| Compound | Symmetry | System | Method | Remark | Result | lab value |
|---|---|---|---|---|---|---|
| gamma''-iron mononitride | - | cobalt substituting for iron, sublattice concentration 1/16 | r²SCAN+rVV10 | doubtful | energy of substitution 0.09 eV | - |
| V$_{6}$Ni$_{16}$Si$_{7}$ | Fm$\bar{3}$m | - | DFT (PBE) | - | lattice parameter along the a axis 11.06 Å | a = 11.153 Å (Th6Mn23 type (G phase)) |
| Y$_{3}$InP$_{4}$ | Pm$\bar{3}$m | neutral yttrium-on-indium antisite defect, supercell size: 32 atoms | DFT-LDA | - | electronic DOS in a window of about ±0.4 eV centered on the Fermi energy 0.184 states/eV per atom | - |
| HfSnO4 | Cmmm | (100) surface, 10.1 Å film | HSE06@PBE | - | conduction band minimum below the vacuum level 5.64 eV | - |
| rubidium chloride | Cmmm | barium substituting for rubidium, 6.25% Ba-doped, under -1.2% (110) epitaxial strain | DFT (PBEsol) | doubtful | net spin magnetisation per cell 0.435 μ_B; highest spin moment of any atom 0.054 μ_B | - |
| Zn$_{15}$P$_{2}$S$_{13}$ | P1 | short dopant–dopant distance | HSE06 hybrid DFT | doubtful: the moment doesn't fit the electron count, so bands are partly filled on this k-mesh | calculated max. energy gap near E$_{F}$ 1.845 eV; calculated ε(lowest unoccupied) − ε(highest occupied) 0.000 eV; net spin magnetisation per cell 1 μ_B; highest spin moment of any atom 0.178 μ_B | - |
| ordered NbAs$_{0.5}$P$_{0.5}$ | Imm2 | (010) face, 5.1 Å thick layer | RPBE | - | electronic DOS in a window of about ±0.2 eV centered on the Fermi energy 0.904 states/eV per atom | - |
| Ta$_{4}$Nb$_{4}$SiCN$_{4}$ | C222 | - | LAK | - | electronic DOS in a window of about ±0.4 eV centered on the Fermi energy 0.378 states/eV per atom | - |
| LaSi$_{2}$NbO$_{8}$ | I$\bar{4}$m2 | (100) face, 10.4 Å thick layer | DFT (PBEsol) | - | IP 6.95 eV | - |
| SnGeO4 | - | (100) film, about 10 Å thick ({110} on the underlying tetragonal axes), with S for the outermost O | PBE+D3(BJ) | - | work function φ 5.67 eV | - |
| NbWS$_{2}$Se$_{2}$ | P$\bar{6}$m2 | phosphorus substituting for sulfur, sublattice concentration 1/8 | PET-OMat-S (machine-learned potential) | doubtful: it includes the strain energy of another functional's geometry | energy of substitution 1.22 eV | - |
| calcium sulfate | F$\bar{4}$3m | (110) face, 9.0 Å thick layer | PBE+D4 | - | calculated direct band gap 4.043 eV | - |
| FeCoNi | Imm2 | (010) surface, 3.5 Å film | DFT-LDA | doubtful | electronic DOS in a window of about ±0.2 eV centered on the Fermi energy 1.572 states/eV per atom; spin polarisation in the vicinity of the Fermi level -66.64 % | - |
| GaAl$_{5}$Sb$_{5}$As | Pmm2 | - | PET-MAD-S 1.6 (machine-learned potential) | - | K$_{0}$ 53 GPa | - |
| PbSb2O3S3 | Cm | Sn substituting for Sb, 1 in 6 | LAK | - | net spin magnetisation per cell 1 μ_B; highest spin moment of any atom 0.302 μ_B | - |
| cubic aluminum arsenide | - | - | GFN1-xTB (tight binding) | - | K$_{0}$ 68 GPa | bulk modulus = 78.1 GPa |